First-principles data

a-SiO2 with an OH site density of 4.1 sites/nm², reaction [CHO2]* + MoCl5 → Cl* + [CHO2]MoCl4 at a full inhibitor layer of HCOOH (bound by HCOOH + OH* → CHO2* + H2O; 4.1 per nm²), 1.45 nm² cell, gas at 10 Pa / transition-state theory on HSE06-D3(BJ)//r2SCAN+rVV10 (remark: not checked against measurements; an unconfirmed saddle; one patch of a glass that a learned potential made; the slab has a lower form; with estimated vibrations) / log10 of the net rate per site in s⁻¹, ignoring competing reactions (250 °C) -4.2 / log10 of the net rate per site in s⁻¹, ignoring competing reactions (400 °C) -3.4 / log10 of the net rate per site in s⁻¹, ignoring competing reactions (550 °C) -2.8
the reaction Ru(C6H6)* + O* → Ru(cyclo[CCHCHCHCHCH])* + OH* on Ru(10-11) / harmonic transition-state theory on optB88-vdW//rev-vdW-DF2 (remark: the same calculation in rev-vdW-DF2 missed its lab check on barriers) / log10 of the forward rate constant in s⁻¹ (200 °C, per site at unit coverages) -2.1 / log10 of the forward rate constant in s⁻¹ (300 °C, per site at unit coverages) 0.7 / log10 of the forward rate constant in s⁻¹ (400 °C, per site at unit coverages) 2.7 / log10 of the backward rate constant in s⁻¹ (300 °C, per site at unit coverages) 3.1
interstitial O in amorphous InGaZnO4 of low density (5.24 g/cm³), at a site where it rests at charge 0 as a peroxide ion, with O bonded to In at 2.18 Å, In at 2.21 Å, and O bonded to Ga at 1.96 Å, In at 2.22 Å / r2SCAN (remark: a learned potential made the glass; not checked against measurements, and a related check on crystals missed; a single hole may be bound too weakly; one site in one model; a lower form of another sort isn't counted) / transition level below conduction band (0/-1) 1.11 eV / transition level below conduction band (-1/-2) 1.33 eV / transition level above valence band (0/-1) 0.29 eV / transition level above valence band (-1/-2) 0.08 eV
breakdown of CCHCHCC already adsorbed on Al/Sc-terminated Al3Sc(111) into CHCHC* and C2* / r2SCAN+rVV10//rev-vdW-DF2 (remark: the same calculation in rev-vdW-DF2 missed its lab check; the surface itself rearranges) / activation barrier from the adsorbed reactant 1.05 eV
a free-standing (100) film of 6 cation layers cut from polar orthorhombic (Pca21) HfO2, polar axis c, 1×2 cell, bare, doped with 2 N for O and 1 O vacancy per 51 Å² cell, dopants in the outermost cation layer / LDA on r2SCAN+rVV10 geometries (remark: the same calculation in r2SCAN+rVV10 missed its lab check; the doped film is only metastable; the doped film is only metastable with the dopants in the middle) / segregation energy from the film's middle (negative if favorable) -0.460 eV per N
Si, substitutional Ta dopant, net spin 1 μB at charge 0 and 2 μB at charge -1 / r2SCAN (remark: such values missed their lab check) / relaxation energy (charge 0, from the geometry of charge -1) 0.03 eV / Huang Rhys factor (charge 0, from the geometry of charge -1) 1.1 / effective phonon energy (charge 0, along the 0/-1 configuration coordinate) 25 meV / relaxation energy (charge -1, from the geometry of charge 0) 0.03 eV / Huang Rhys factor (charge -1, from the geometry of charge 0) 1.1 / effective phonon energy (charge -1, along the 0/-1 configuration coordinate) 25 meV
BH2N(CH3)2 on Mo(321) / r2SCAN+rVV10//rev-vdW-DF2 (remark: the same calculation in rev-vdW-DF2 missed its lab check on binding energies) / harmonic free energy of adsorption at 10 Pa (200 °C) -1.35 eV / harmonic free energy of adsorption at 10 Pa (300 °C) -1.07 eV / harmonic free energy of adsorption at 10 Pa (400 °C) -0.80 eV
monoclinic (P21/c) HfO2 with Al on 6.25% and Ti on 3.12% of cation sites and compensating vacancies on 1.56% of O sites, stress-free, one quasi-random Hf29Al2TiO63 cell / HSE06 (remark: not checked against measurements) / shortest edge of the pseudocubic cell 5.111 Å / middle edge of the pseudocubic cell 5.125 Å / longest edge of the pseudocubic cell 5.306 Å